Simulation summary

Ir(111)/double-layer graphene coincidence interface containing Cl, one solute atom per 0.83 nm², matched at 13:16 surface cells, rotated by 13.9°, graphene strained by -0.5% and -0.5% by r²SCAN+rVV10 (remark: not checked against measurements; an idealized interface, with no sites tried inside the graphene) => segregation energy from a substitutional site in bulk Ir (negative if bound) (most stable site) -4.52 eV
Pd2Al3 in P-3m1, trigonal, chemical (antisite) disorder, long-range order parameter 0.00, where 1 is ordered and 0 random by PBEsol (remark: the lattice partly rebuilt itself on relaxing; a cell changed shape, which a film might not allow; not fully relaxed) => density of states at the Fermi level 0.29 states/(eV atom), energy above the perfect crystal 0.224 eV/atom
reduced-density amorphous InGaZnO4 (ρ = 5.24 g cm⁻³), O atom (bonded to 1 In and 2 Ga at 1.83 to 2.12 Å), defect-free, quenched sample 5 by r2SCAN (remark: such values missed their lab check; a learned potential made the glass) => quadrupole coupling C_Q of ¹⁷O 5.27 MHz, field-gradient asymmetry η 0.28
alpha-gallium oxide in R-3c, rhombohedral, B_Ga defect, neutral, B relaxed off the site, 1e20 defects/cm³, 300 K, relaxation-time approximation by PBEsol (partly with r²SCAN force constants) + T-matrix and Boltzmann transport (remark: the same calculation in r2SCAN missed its lab check; the change in the bonds probably reaches beyond the atoms calculated) => phonon frequency (below which 50% of the heat is carried) 2.3 THz, phonon mean free path (below which 50% of the heat is carried) 63 nm
an extra Al atom in amorphous La2O3, charge +3, mean over cells by r2SCAN (remark: a learned potential made the glass) => Bader charge of Al (at the start of migration) 2.55 e, net spin moment (at the start of migration) 0 μB, distance from Al to its nearest atom (at the start of migration) 1.77 Å, strain energy of the glass (at the start of migration) 4.55 eV
methylated amorphous SiO2 with 2.8 Si-CH3/nm² and 1.4 OH/nm² (model of SiOCH), reaction O-H* + Mo(PhEt)2 → O-Mo(PhEt)(PhEt·H)* (Mo(PhEt)2 = bis(ethylbenzene)molybdenum), 1.45 nm² cell by optB88-vdW//r²SCAN+rVV10 (remark: not checked against measurements; one patch of a glass that a learned potential made; the slab may have a lower form) => reaction energy (from the separated reactants to the adsorbed products) -0.89 eV
β-Si3N4(0001) (6.0 NH2/nm², 6.0 NH/nm²), surface N atom (bonded to 2 H and 2 Si; donating 2 H bonds to N; 1.4 Å below the adsorbate-free surface's top heavy atom) beside the adsorbed product of the step N-WF5* + NH3 → N-WF4(NH2)* + HF (earlier: WF6 binds at N-H and loses F as HF), coverage 0.67 per nm² by HSE06 ΔSCF on r²SCAN+rVV10 geometries (remark: its lab check passed, but had no case like this; the product may have lower forms) => core-level N 1s binding energy (from the vacuum level of the adsorbate-free surface, calibrated to one measured line) 403.17 eV, core-level N 1s binding-energy shift (relative to the substrate's own line) 2.73 eV
clean C54-TiSi2(001) surface, reaction butanal → C4H7O* + H* (by C-H scission), 1.57 nm² cell, gas at 10 Pa by transition-state theory on rev-vdW-DF2//r²SCAN+rVV10 (remark: this method missed its lab check on sticking probabilities; other bonds change too; the adsorbed molecule has a nearly broken bond; the slab has a lower form) => Arrhenius activation energy of the reaction from the adsorbed state (250 °C) 0.57 eV, log10 of the rate constant of the reaction from the adsorbed state in s⁻¹ (250 °C) 6.9
Ag5Pb2O6 in P-31m, trigonal, r2SCAN structure by LAK + Boltzmann transport with a constant mean free path (remark: the same calculation in r2SCAN missed its lab check) => ordinary weak-field Hall coefficient at 295 K (negative if electron-like) (field along a) -7.13 ×10⁻¹⁰ m³/C, ordinary weak-field Hall coefficient at 295 K (negative if electron-like) (field along c) -12.7 ×10⁻¹⁰ m³/C, ordinary weak-field Hall coefficient at 295 K (negative if electron-like) (averaged over directions) -9.00 ×10⁻¹⁰ m³/C
aluminum (110) surface, bare before adsorption, with 1.1 × 10¹⁴ H atoms/cm² adsorbed, 0.90 nm² cell by r²SCAN+rVV10 (remark: from a provisional projection) => mean H-Al ICOHP (added H bonded to 1 Al) -5.38 eV, mean H-Al bond order ICOBI (added H bonded to 1 Al) 0.84
a shorted capacitor of polar (Pca21) Hf0.5Zr0.5O2 (001) between Co-ended CoSi2(001) electrodes, 8 cation planes thick, ordered alloy, fluorite-type CoSi2 strained to fit the film, abrupt single-domain model, polarization counted from cubic fluorite by self-consistent HSE06 on r²SCAN+rVV10 geometries (remark: not checked against measurements; the electrode is strained by up to 5.1%; a hybrid is unreliable in the metal) => out-of-plane electric field in the film (negative if it opposes the polarization) 7.6 MV/cm
monoclinic hafnium oxide, Ta_i defect, charge -2, spin 1/2, about C1 symmetry, nucleus: Hf with 7 O at 2.03 to 2.24 Å, 5.23 Å from the atom with the most spin by r²SCAN on HSE06 geometries (remark: hardly checked against measurements for such a metal; this charge is never the stable one; the orbital term is left out, and may be large; the isotropic part lacks core polarization) => isotropic ¹⁷⁷Hf hyperfine coupling a 21.8 MHz, axial ¹⁷⁷Hf hyperfine coupling b (A∥ = a + 2b) 1.34 MHz
amorphous hydrogenated silicon with 10 at.% hydrogen content (simulated as H12Si108), reaction Si-H + H2O → Si-OH + H2 of one molecule with one Si-H bond, at one 1.5 Å bond picked for a low transition state, with the attacked Si bonded to H at 1.50, Si at 2.32, Si at 2.37 and Si at 2.38 Å, and the leaving H to 1 Si by rev-vdW-DF2 on r²SCAN+rVV10 geometries (remark: barely checked against measurements; a learned potential made the glass; other bonds change too; probably about 0.2 eV too low, to judge by coupled cluster on molecules; includes the molecule's move from another atom, where it may react more easily) => activation barrier (from the molecule's lowest state beside the bond) 1.93 eV
clean Cu(111) surface, surface Cu atom (bonded to 9 Cu, and to Cl and Mo of the adsorbate; 0.1 Å above the adsorbate-free surface's top heavy atom; one of 2 alike) beside the adsorbed product of the step MoCl3* → MoCl2* + Cl* (earlier: MoCl5 dissociates at its bond to Cl, then the fragment gives Cl to the face), coverage 1.14 per nm² by r²SCAN+rVV10 (remark: the product may have lower forms) => shortest bond length Cu-Cu 2.48 Å, longest bond length Cu-Cu 2.60 Å, bond length Cu-Cl (to the adsorbate) 2.48 Å, bond length Cu-Mo (to the adsorbate) 2.91 Å
one F-for-Al substitution 4.7 Å deep in θ-CuAl2(001) with Al termination, F relaxes off the site by RPBE on rescaled rev-vdW-DF2 geometries (remark: the same calculation in rev-vdW-DF2 missed its lab check on pure metals) => substitution energy (F taken from gaseous HF minus ½ H2, Al returned to solid Al) 0.58 eV
epitaxial Fe strained to the in-plane lattice of V(110), 1 monolayer by r²SCAN+rVV10 (remark: the slab's magnetism may be an artefact) => work function 4.55 eV, shortest distance from the first layer to substrate V 2.45 Å, Bader charge per atom of the first layer -0.29 e, magnitude of the top layer's Hirshfeld spin moment per atom 2.55 μB, top layer's d-band centre relative to the Fermi level -1.06 eV